Calculations on Te replacing S (Te_S) (site 2 of 4) in a sheet of TaMo3S4Se4 (on 1 of 12 sublattice sites) with vdW-DF-C09 yield a mean density of states in a window of roughly ±0.4 eV centred on E_F of 0.358 states/eV per atom.
Calculations on As replacing N (As_N) (next to 1 Hf, 4 Nb and 1 Ti) in tetragonal HfTi2NbN4 (space group P4mm) (on 1 of 16 sublattice sites) with r2SCAN yield a mean density of states in a window of roughly ±0.4 eV centred on E_F of 0.341 states/eV per atom.
Calculations on Nb substituting for Sc in ScRuNiZn (space group F-43m) (1 in 8) with HSE12s yield a mean density of states in a window of roughly ±0.4 eV centred on E_F of 0.360 states/eV per atom.
With r2SCAN, we obtain for Ti replacing Zr (Ti_Zr) (9-fold site) in monoclinic Zr2Ni2Si3 (space group P2_1/m) (on 1 of 8 sublattice sites) a mean density of states in a window of roughly ±0.4 eV centred on E_F of 0.454 states/eV per atom.